At the DFT-r2SCAN level, Rh6VTi5 (space group Immm, no. 71) shows a plasma frequency ωp of 2.76 eV, a r.m.s. Fermi speed of 2.68 ×10⁵ m/s, a ρ0λ product of 19.4 ×10⁻¹⁶ Ω m², a min. plasma freq. of 2.38 eV, a maximum plasma frequency of 3.20 eV and a resistivity–mean free path product along the best axis of 13.2 ×10⁻¹⁶ Ω m².
At the r2SCAN+rVV10 level, HfCaSb2 (space group R-3m, no. 166) shows a plasma frequency ωp of 2.55 eV, a r.m.s. Fermi speed of 6.23 ×10⁵ m/s, a ρ0λ product of 48.6 ×10⁻¹⁶ Ω m², a min. plasma freq. of 2.08 eV, a maximum plasma frequency of 2.76 eV and a resistivity–mean free path product along the best axis of 41.9 ×10⁻¹⁶ Ω m².
At the DFT-r2SCAN level, Nb2VSe4 (space group C2/m) shows a plasma frequency ωp of 1.59 eV, a r.m.s. Fermi speed of 2.52 ×10⁵ m/s, a ρ0λ product of 52.8 ×10⁻¹⁶ Ω m², a min. plasma freq. of 1.01 eV, a maximum plasma frequency of 2.17 eV and a resistivity–mean free path product along the best axis of 32.0 ×10⁻¹⁶ Ω m².
At the DFT-r2SCAN level, AuNb3Ta6 (space group P21/m, no. 11) shows a plasma frequency ωp of 3.19 eV, a r.m.s. Fermi speed of 2.90 ×10⁵ m/s, a ρ0λ product of 15.6 ×10⁻¹⁶ Ω m², a min. plasma freq. of 2.51 eV, a maximum plasma frequency of 3.79 eV and a resistivity–mean free path product along the best axis of 12.3 ×10⁻¹⁶ Ω m².
At the DFT-r2SCAN level, AgRh2Ba6 (space group P-31m, no. 162) shows a plasma frequency ωp of 2.08 eV, a r.m.s. Fermi speed of 3.43 ×10⁵ m/s, a ρ0λ product of 40.8 ×10⁻¹⁶ Ω m², a min. plasma freq. of 1.93 eV, a maximum plasma frequency of 2.35 eV and a resistivity–mean free path product along the best axis of 31.1 ×10⁻¹⁶ Ω m².
At the DFT-r2SCAN level, Ni5Co7 (space group Pmm2, no. 25) shows a plasma frequency ωp of 6.17 eV, a r.m.s. Fermi speed of 3.94 ×10⁵ m/s, a ρ0λ product of 8.01 ×10⁻¹⁶ Ω m², a min. plasma freq. of 5.71 eV, a maximum plasma frequency of 6.91 eV and a resistivity–mean free path product along the best axis of 5.46 ×10⁻¹⁶ Ω m².
At the r2SCAN+rVV10 level, PbAg2Cs3Br9 (space group P-3m1, no. 164) shows a plasma frequency ωp of 1.81 eV, a r.m.s. Fermi speed of 3.58 ×10⁵ m/s, a ρ0λ product of 55.5 ×10⁻¹⁶ Ω m², a min. plasma freq. of 1.66 eV, a maximum plasma frequency of 1.88 eV and a resistivity–mean free path product along the best axis of 52.1 ×10⁻¹⁶ Ω m².
At the DFT-r2SCAN level, Nb3Fe8In (space group P3m1) shows a plasma frequency ωp of 1.93 eV, a r.m.s. Fermi speed of 1.57 ×10⁵ m/s, a ρ0λ product of 22.9 ×10⁻¹⁶ Ω m², a min. plasma freq. of 1.90 eV, a maximum plasma frequency of 1.98 eV and a resistivity–mean free path product along the best axis of 21.4 ×10⁻¹⁶ Ω m².
According to DFT-r2SCAN, SnNiZr2 (space group P21/m, no. 11) has a plasma frequency ωp of 3.44 eV, a r.m.s. Fermi speed of 3.58 ×10⁵ m/s, a ρ0λ product of 15.8 ×10⁻¹⁶ Ω m², a min. plasma freq. of 2.65 eV, a maximum plasma frequency of 4.25 eV and a resistivity–mean free path product along the best axis of 10.7 ×10⁻¹⁶ Ω m².
According to DFT-r2SCAN, Sc5Pd2Pt5 (space group C2/m) has a plasma frequency ωp of 3.80 eV, a r.m.s. Fermi speed of 4.34 ×10⁵ m/s, a ρ0λ product of 16.2 ×10⁻¹⁶ Ω m², a min. plasma freq. of 3.35 eV, a maximum plasma frequency of 4.13 eV and a resistivity–mean free path product along the best axis of 13.7 ×10⁻¹⁶ Ω m².
According to DFT-r2SCAN, Sr2Pd4Zn3Sn (space group P-4m2) has a plasma frequency ωp of 4.50 eV, a r.m.s. Fermi speed of 6.46 ×10⁵ m/s, a ρ0λ product of 16.3 ×10⁻¹⁶ Ω m², a min. plasma freq. of 3.66 eV, a maximum plasma frequency of 4.87 eV and a resistivity–mean free path product along the best axis of 13.9 ×10⁻¹⁶ Ω m².
At the DFT-r2SCAN level, Mn2CoSi (space group I4/mmm) shows a plasma frequency ωp of 3.05 eV, a r.m.s. Fermi speed of 3.64 ×10⁵ m/s, a ρ0λ product of 20.2 ×10⁻¹⁶ Ω m², a min. plasma freq. of 2.76 eV, a maximum plasma frequency of 3.18 eV and a resistivity–mean free path product along the best axis of 18.7 ×10⁻¹⁶ Ω m².
According to DFT-r2SCAN, Au3LaSr (space group Cmcm, no. 63) has a plasma frequency ωp of 3.50 eV, a r.m.s. Fermi speed of 5.07 ×10⁵ m/s, a ρ0λ product of 22.4 ×10⁻¹⁶ Ω m², a min. plasma freq. of 2.20 eV, a maximum plasma frequency of 4.40 eV and a resistivity–mean free path product along the best axis of 15.2 ×10⁻¹⁶ Ω m².
According to DFT-r2SCAN, Al3Ta5B (space group P63/mcm, no. 193) has a plasma frequency ωp of 2.77 eV, a r.m.s. Fermi speed of 4.46 ×10⁵ m/s, a ρ0λ product of 29.6 ×10⁻¹⁶ Ω m², a min. plasma freq. of 2.49 eV, a maximum plasma frequency of 3.26 eV and a resistivity–mean free path product along the best axis of 22.6 ×10⁻¹⁶ Ω m².
At the DFT-r2SCAN level, Ni7Ge2Si (space group I4/mmm, no. 139) shows a plasma frequency ωp of 4.16 eV, a r.m.s. Fermi speed of 4.28 ×10⁵ m/s, a ρ0λ product of 12.7 ×10⁻¹⁶ Ω m², a min. plasma freq. of 4.06 eV, a maximum plasma frequency of 4.35 eV and a resistivity–mean free path product along the best axis of 10.9 ×10⁻¹⁶ Ω m².
According to DFT-r2SCAN, Zn3Rh2Hf3 (space group P-62m, no. 189) has a plasma frequency ωp of 3.64 eV, a r.m.s. Fermi speed of 4.17 ×10⁵ m/s, a ρ0λ product of 16.7 ×10⁻¹⁶ Ω m², a min. plasma freq. of 3.04 eV, a maximum plasma frequency of 4.61 eV and a resistivity–mean free path product along the best axis of 11.5 ×10⁻¹⁶ Ω m².
At the DFT-r2SCAN level, GaAu5Y6 (space group Immm, no. 71) shows a plasma frequency ωp of 3.98 eV, a r.m.s. Fermi speed of 5.22 ×10⁵ m/s, a ρ0λ product of 17.1 ×10⁻¹⁶ Ω m², a min. plasma freq. of 3.84 eV, a maximum plasma frequency of 4.13 eV and a resistivity–mean free path product along the best axis of 16.0 ×10⁻¹⁶ Ω m².
According to DFT-r2SCAN, Au5Pd3La4 (space group Pm, no. 6) has a plasma frequency ωp of 3.20 eV, a r.m.s. Fermi speed of 4.22 ×10⁵ m/s, a ρ0λ product of 21.8 ×10⁻¹⁶ Ω m², a min. plasma freq. of 2.92 eV, a maximum plasma frequency of 3.40 eV and a resistivity–mean free path product along the best axis of 18.7 ×10⁻¹⁶ Ω m².
At the DFT-r2SCAN level, CuCaSr3 (space group Pm-3m, no. 221) shows a plasma frequency ωp of 3.41 eV, a r.m.s. Fermi speed of 5.30 ×10⁵ m/s, a ρ0λ product of 23.1 ×10⁻¹⁶ Ω m² and a spin polarization of the current of 0.0 %.
At the DFT-r2SCAN level, Pt3Nb13 (space group Amm2, no. 38) shows a plasma frequency ωp of 3.88 eV, a r.m.s. Fermi speed of 3.40 ×10⁵ m/s, a ρ0λ product of 12.5 ×10⁻¹⁶ Ω m², a min. plasma freq. of 3.57 eV, a maximum plasma frequency of 4.07 eV and a resistivity–mean free path product along the best axis of 11.3 ×10⁻¹⁶ Ω m².
According to DFT-r2SCAN, SrLa2Zn6 (space group P6/mmm) has a plasma frequency ωp of 3.49 eV, a r.m.s. Fermi speed of 3.50 ×10⁵ m/s, a ρ0λ product of 16.2 ×10⁻¹⁶ Ω m², a min. plasma freq. of 3.04 eV, a maximum plasma frequency of 4.23 eV and a resistivity–mean free path product along the best axis of 11.1 ×10⁻¹⁶ Ω m².
According to DFT-r2SCAN, In3Zn2Ba3 (space group Cmcm, no. 63) has a plasma frequency ωp of 2.49 eV, a r.m.s. Fermi speed of 3.81 ×10⁵ m/s, a ρ0λ product of 33.4 ×10⁻¹⁶ Ω m², a min. plasma freq. of 1.91 eV, a maximum plasma frequency of 3.29 eV and a resistivity–mean free path product along the best axis of 20.2 ×10⁻¹⁶ Ω m².
According to DFT-r2SCAN, RuWTa2 (space group Fm-3m, no. 225) has a plasma frequency ωp of 3.80 eV, a r.m.s. Fermi speed of 6.40 ×10⁵ m/s and a ρ0λ product of 23.1 ×10⁻¹⁶ Ω m².
According to DFT-r2SCAN, Mn6ScAs4 (space group P-6m2, no. 187) has a plasma frequency ωp of 2.08 eV, a r.m.s. Fermi speed of 2.36 ×10⁵ m/s, a ρ0λ product of 29.2 ×10⁻¹⁶ Ω m², a min. plasma freq. of 1.77 eV, a maximum plasma frequency of 2.59 eV and a resistivity–mean free path product along the best axis of 19.6 ×10⁻¹⁶ Ω m².